Calculated properties

- alpha-PbO2-type GeO2 [Pbcn], Te substituting for Ge, 1 in 8: DFT-r2SCAN cell parameter a 4.427 Å, b 5.389 Å, c lattice constant 4.903 Å, mean distance between the dopant and its 6 nearest neighbours 2.104 Å, lattice volume change on a per-atom basis 6.755 %
- ordered InP₀.₅As₀.₅ [I2₁2₁2₁], cadmium incorporated on the indium sublattice (Cd(In)) (site 2 of 3), 1-in-16 replacement: DFT-r2SCAN cell parameter a 5.987 Å, b 5.987 Å, c lattice constant 24.13 Å, mean distance between the dopant and its 4 nearest neighbours 2.598 Å, lattice volume change on a per-atom basis -0.159 %